We ran r2SCAN on NiPt2Zn [P4/mmm] and found that its G is 77.9 GPa and its elastic modulus (E) is 208 GPa.
We ran r2SCAN on Li3SbS4 [I-43m] and found that its calculated band gap Eg is 2.3 eV.